Compound, Space group, Theory, Remark, ΔE_f [eV/atom]
AuCu5Sn6, No. 12, PBEsol, -, -0.09
MnFe5PtCo, No. 38, r2SCAN, doubtful: it includes the strain energy of another functional's geometry, -0.13
NbSi2O6, No. 162, RPA@r2SCAN, -, -2.78
SrNi2P2, I4/mmm, SevenNet-l3i5 (machine-learned potential), -, -0.81
LiHg2TlO4, No. 121, HSE06, -, -0.62
Ta8N, No. 136, PET-OMat-S (machine-learned potential), -, -0.30
Sr2PdAg, Fm-3m, revTPSS, doubtful: it includes the strain energy of another functional's geometry, -0.27
In2SnS, No. 122, LDA, doubtful: it includes the strain energy of another functional's geometry, -0.22
Hf4FeCu3, No. 47, r2SCAN, doubtful: it includes the strain energy of another functional's geometry, -0.10
Ca3Ga3Si2SbO14, No. 150, r2SCAN, -, -2.72
Sc2Pt2Ge3, No. 63, PBEsol, -, -0.83
BeHg3S4, No. 215, PBEsol, doubtful: two programs disagree under PBEsol, -0.36
VMn, No. 74, PET-OMat-S (machine-learned potential), -, -0.22
argyrodite Li6PO5Br, -, MACE-MPA-0 (machine-learned potential), -, -2.27
UNi2Ge2, I4/mmm, r2SCAN, not the ground state; doubtful, -0.47
CdGaAsSe, No. 160, HSE06, doubtful: it includes the strain energy of another functional's geometry, -0.56